formula & system & method & remark & energy of the proposed path's top relative to the gas-phase reactant [eV] \\
\hline
the reaction I2* → 2 I* on W(110) & - & RPBE//rev-vdW-DF2 & no saddle, as the path falls straight to the products; a reactant or product has no intact minimum & -3.42 \\
scission of surface-bound Zn(C$_2$H$_5$)$_2$ into surface-bound Zn(C$_2$H$_5$) and C$_2$H$_5$ on Mo(110) predosed with F to 10.7 atoms/nm² & 1.12 nm² cell & r2SCAN+rVV10//rev-vdW-DF2 & the same calculation in rev-vdW-DF2 missed its lab check on clean surfaces' barriers; the layer has a lower arrangement that the search missed; the layer rearranges into a higher form than its reference, and a lower one may exist; no saddle, as the path falls straight to the products & -1.64 \\
the reaction SiH2Cl2* → SiHCl2* + H* on Co(0001) & - & rev-vdW-DF2 & this method missed its lab check; it probably has a faster way to split; no saddle was found on the path; a reactant or product has no intact minimum; further bonds break past the saddle & -0.32 \\
the reaction Ru(dmpd)2* → Ru(CH3C(CH)CHC(CH2)CH3)(dmpd)* + H* on Ru(0001) precovered with 5.0 H per nm² & 1.59 nm² cell, dmpd: 2,4-dimethylpentadienyl & r2SCAN+rVV10//rev-vdW-DF2 & the same calculation in rev-vdW-DF2 missed its lab check on clean surfaces' barriers; the search may have missed a lower arrangement of the layer; the barrier may be too low, as DFT didn't follow the whole path; any barrier to entering the layer is left out; no saddle, as the path falls straight to the products; the top lies below the separated reactants or products & -1.36 \\